{"formula": "Hf on In's site near the interface of amorphous HfO2 on amorphous In2O3", "case": "6.6 Å into the amorphous In2O3 from interface 1, at a site bonded to 6 O", "xc": "HSE06 hybrid DFT", "remark": "one site in one model; shallow levels aren't counted", "stable charge across the gap of amorphous In2O3 [e]": 1}